Simulation summary

## Pt2CuAl [P4/mmm]
DFT-PBE results
density of states within about 0.2 eV of the Fermi energy: 0.197 states/eV per atom
average Fermi velocity: 5.897 10⁵ m/s
isotropically averaged Drude plasma energy: 4.061 eV
intraband plasma frequency ω_p (E ∥ ab): 3.553 eV
c-axis Drude plasma frequency: 4.921 eV
⟨ρλ⟩ (orientational average): 21.73 10⁻¹⁶ Ω m²